formula	symmetry	case	functional	result
Li3Ag2F4	R-3m	-	r²SCAN, harmonic	frequency of the lowest-lying optic mode at the Brillouin-zone centre (r²SCAN, imaginary taken as negative) 46 cm^-1; frequency of the top phonon branch at Γ at the r2SCAN level, ignoring LO-TO splitting 608 cm^-1; lowest r2SCAN vibrational frequency among modes that double the unit cell (negative for an imaginary mode) 22 cm^-1; r2SCAN most negative phonon frequency (0 if no imaginary modes) 0 cm^-1; upper limit of the r2SCAN phonon spectrum 608 cm^-1; r2SCAN phonon frequency averaged over all modes 258 cm^-1
LiLa2AuO6	P21/c	element: Au	r²SCAN, harmonic	frequency of the lowest-lying optic mode at the Brillouin-zone centre (r²SCAN, imaginary taken as negative) 74 cm^-1; frequency of the top phonon branch at Γ at the r2SCAN level, ignoring LO-TO splitting 615 cm^-1; lowest r2SCAN vibrational frequency among modes that double the unit cell (negative for an imaginary mode) 55 cm^-1; r2SCAN most negative phonon frequency (0 if no imaginary modes) 0 cm^-1; upper limit of the r2SCAN phonon spectrum 654 cm^-1; r2SCAN phonon frequency averaged over all modes 318 cm^-1
Ra2Pd2Au	Cmmm	-	r²SCAN, harmonic	frequency of the lowest-lying optic mode at the Brillouin-zone centre (r²SCAN, imaginary taken as negative) 37 cm^-1; frequency of the top phonon branch at Γ at the r2SCAN level, ignoring LO-TO splitting 111 cm^-1; lowest r2SCAN vibrational frequency among modes that double the unit cell (negative for an imaginary mode) 11 cm^-1; r2SCAN most negative phonon frequency (0 if no imaginary modes) 0 cm^-1; upper limit of the r2SCAN phonon spectrum 116 cm^-1; r2SCAN phonon frequency averaged over all modes 67 cm^-1
ScSbSe3	R3m	-	r²SCAN+rVV10, harmonic	frequency of the lowest-lying optic mode at the Brillouin-zone centre (r²SCAN, imaginary taken as negative) 55 cm^-1; frequency of the top phonon branch at Γ at the r2SCAN level, ignoring LO-TO splitting 273 cm^-1; lowest r2SCAN vibrational frequency among modes that double the unit cell (negative for an imaginary mode) 20 cm^-1; r2SCAN most negative phonon frequency (0 if no imaginary modes) 0 cm^-1; upper limit of the r2SCAN phonon spectrum 286 cm^-1; r2SCAN phonon frequency averaged over all modes 139 cm^-1
Hf3Ti2NbN6	C2/m	-	r²SCAN, harmonic	frequency of the lowest-lying optic mode at the Brillouin-zone centre (r²SCAN, imaginary taken as negative) 78 cm^-1; frequency of the top phonon branch at Γ at the r2SCAN level, ignoring LO-TO splitting 584 cm^-1; lowest r2SCAN vibrational frequency among modes that double the unit cell (negative for an imaginary mode) -39 cm^-1; r2SCAN most negative phonon frequency (0 if no imaginary modes) -39 cm^-1; upper limit of the r2SCAN phonon spectrum 595 cm^-1
ZnHf2Zr3Ta2O16	P1	element: Zn	r²SCAN, harmonic	frequency of the lowest-lying optic mode at the Brillouin-zone centre (r²SCAN, imaginary taken as negative) 80 cm^-1; frequency of the top phonon branch at Γ at the r2SCAN level, ignoring LO-TO splitting 814 cm^-1; lowest r2SCAN vibrational frequency among modes that double the unit cell (negative for an imaginary mode) 47 cm^-1; r2SCAN most negative phonon frequency (0 if no imaginary modes) 0 cm^-1; upper limit of the r2SCAN phonon spectrum 825 cm^-1; r2SCAN phonon frequency averaged over all modes 371 cm^-1
scandium niobate	I4_1md	-	r²SCAN, harmonic	frequency of the lowest-lying optic mode at the Brillouin-zone centre (r²SCAN, imaginary taken as negative) 85 cm^-1; frequency of the top phonon branch at Γ at the r2SCAN level, ignoring LO-TO splitting 822 cm^-1; lowest r2SCAN vibrational frequency among modes that double the unit cell (negative for an imaginary mode) -32 cm^-1; r2SCAN most negative phonon frequency (0 if no imaginary modes) -32 cm^-1; upper limit of the r2SCAN phonon spectrum 835 cm^-1
CoNi4Be8	R-3m	-	r²SCAN, harmonic	frequency of the lowest-lying optic mode at the Brillouin-zone centre (r²SCAN, imaginary taken as negative) 123 cm^-1; frequency of the top phonon branch at Γ at the r2SCAN level, ignoring LO-TO splitting 612 cm^-1; lowest r2SCAN vibrational frequency among modes that double the unit cell (negative for an imaginary mode) 55 cm^-1; r2SCAN most negative phonon frequency (0 if no imaginary modes) 0 cm^-1; upper limit of the r2SCAN phonon spectrum 613 cm^-1; r2SCAN phonon frequency averaged over all modes 384 cm^-1